IrRu<sub>7</sub> (space group Fm-3m) by DFT-LDA => density of electronic states g(E) within roughly 0.2 eV on either side of the Fermi level 0.994 states/eV per atom